Computed values

r2SCAN-D4/SMD//B3LYP-D4 run on reaction of Si(NHSiH3)2F-NHSiH3 (Si3N4 cluster model) with two HF in water to break the Si–N bond, with 3 extra water molecules treated explicitly, 1 mol L⁻¹ preassembled etchant, via an associative pathway (remark: this method missed its lab check) finished: complexation free energy at 25 °C (reactant complex minus separated reactants) = 36.9 kJ/mol, G_rel of the 1st TS (forming Si–F bond, 25 °C, zero at separated reactants) = 41.9 kJ/mol, Gibbs free energy of the first intermediate (adduct) relative to the separated reactants at 25 °C = -11.2 kJ/mol, Gibbs energy ΔG of the 2nd intermediate (addition complex) relative to the infinitely separated reactants at 25 °C = -8.8 kJ/mol, Gibbs energy of the Si–N cleavage transition state (TS2) at 25 °C measured from the reactants at infinite separation = 12.0 kJ/mol, Gibbs free energy change from the separated reactants to the product complex at 25 °C = -64.7 kJ/mol